| Formula | Space group | System | Method | Remark | Result |
|---|---|---|---|---|---|
| Mn$_2$Fe$_2$Co (010) | #69 | film 7.9 angstroms in thickness | DFT-HSE06 | - | density of states within about 0.2 eV of the Fermi level 0.361 states/eV per atom; spin polarisation near the Fermi level -37.63 %; largest spin moment on one atom 3.882 μB |
| MnRhAs (11$\bar{2}$0) | #186 | film 8.1 angstroms in thickness | DFT-r2SCAN | - | density of states within about 0.2 eV of the Fermi level 0.510 states/eV per atom; spin polarisation near the Fermi level 1.22 %; largest spin moment on one atom 3.976 μB |
| Y4PdZn2Al | - | (10-10) film, about 7 Å thick ({211} on the underlying cubic axes), with Ga for the outermost Al | DFT-HSE06 | - | density of states within about 0.2 eV of the Fermi level 0.658 states/eV per atom |
| HfTiN | #156 | - | DFT-HSE06 | - | density of states within about 0.2 eV of the Fermi level 0.583 states/eV per atom; mean Fermi velocity 3.632 10⁵ m/s |
| Ti$_3$Ir$_2$Ge$_3$ (10$\bar{1}$0) | #189 | film 18.3 angstroms in thickness | DFT (LDA) | - | density of states within about 0.2 eV of the Fermi level 0.794 states/eV per atom |
| Mg$_6$In$_2$Ga (10$\bar{1}$0) | #189 | film 13.9 angstroms in thickness | HSEsol+SOC | doubtful: the k-mesh, or the interpolation on it, may be too coarse | density of states within about 0.2 eV of the Fermi level 0.239 states/eV per atom |
| ZrGa$_2$Al$_3$ | - | (001) surface slab, film thickness ~12 Å, plane indexed on the ordered lattice, Ge replacing the outermost Al atoms | DFT-r2SCAN | - | density of states within about 0.2 eV of the Fermi level 0.388 states/eV per atom |
| Pt$_2$AgGa$_2$ | #127 | - | HISS | - | density of states within about 0.2 eV of the Fermi level 0.160 states/eV per atom |